Simulation summary

A Si atom (bonded to 4 O at 1.60 to 1.64 Å; 4.7 Å into the amorphous SiO2 from the interface at the C face (000-1) of 4H-SiC) in a stack of SiO2 on 4H-SiC(0001) and (000-1) was studied in r2SCAN ΔSCF on HSE06 geometries (remark: atoms' shifts narrowly missed their lab check; one small model of the interface; the frozen core made Si's shifts 12% too large in test molecules; includes this model's interface dipole), where its Si 2p core-level shift with respect to the mean binding energy in the 4H-SiC interior equals 2.56 eV.